Task: estimate the LDA result for Rb2SbNbO6 (Fm-3m).
Answer: computed smallest direct gap 1.990 eV

Task: estimate the HSE06 result for InAlPSb (Pmm2) (-2% biaxial strain in the (001) plane).
Answer: computed smallest direct gap 0.716 eV

Q: What does B3LYP give for 4H-Ge (+1% (0001) biaxial strain) (remark: doubtful: the step to a band edge, which was taken from another method's bands, may not hold here)?
A: The computed smallest direct gap is 0.275 eV.

Q: What does PBE give for ordered CdHf0.5Ti0.5O3 (R3)?
A: The computed smallest direct gap is 2.377 eV.